First-principles data

At the r2SCAN level, an O atom (bonded to 1 In and 3 Zn; to 2 In and 2 Zn without the defect; 2.57 Å from the defect) at an O vacancy (charge 0; the missing O was bonded to 1 Ga and 2 Zn; nearest metals Ga at 1.4 Å, Zn at 1.6 Å, Zn at 2.4 Å, Zn at 3.2 Å and In at 3.5 Å) in a-InGaZnO4 at a low density of 5.24 g/cm³ (remark: not checked against measurements; a learned potential made the glass; with the core hole its sign may differ) shows an O 1s binding energy shift without final-state effects, relative to the O average in the defect-free film of 0.16 eV and an initial-state ΔBE(O 1s) vs. the same atom without the defect of 0.29 eV.